Within ωB97M-V//ωB97X-D3(BJ), the reaction InH(NH3)(g) → In(NH3)(g) + H(g) (remark: not checked against measurements) is found to have a bond strength (BDE, 0 K) of 2.60 eV.

Within HSE06 hybrid DFT, the O_N–V_N center in sinoite (Si2N2O) (charge +1, spin 1/2, about C1 symmetry, nucleus: O with 2 Si at 1.61 to 1.64 Å, 1.61 Å from the atom with the most spin) (remark: this charge is never the stable one) is found to have an oxygen-17 hyperfine interaction tensor eigenvalue closest to zero of -26.1 MHz, a ¹⁷O A-tensor eigenvalue of intermediate magnitude of -27.0 MHz, a ¹⁷O principal hyperfine coupling constant (largest in magnitude) of -61.0 MHz and a core-polarisation term of the isotropic ¹⁷O HFCC of 8.76 MHz.

The reaction Si-H* + MoCl5 → Si-MoCl4* + HCl on α-cristobalite SiO2(101) (Si-H coverage 4.9 nm⁻²) (1.63 nm² cell) was studied in optB88-vdW//r²SCAN+rVV10 (remark: r2SCAN+rVV10 missed its lab check on barriers), where its Ea from the adsorbed state equals 1.37 eV and its saddle-point energy relative to the isolated reactants equals 0.77 eV.

Within RPBE//rev-vdW-DF2, the reaction Mo(C6H6)2* → Mo(cyclo[CCHCHCHCHCH])(C6H6)* + H* on Mo(110) precovered with 4.6 O per nm² (1.75 nm² cell) (remark: any barrier to entering the layer is left out) is found to have an Ea,app (from the gas-phase reactant) of 0.84 eV.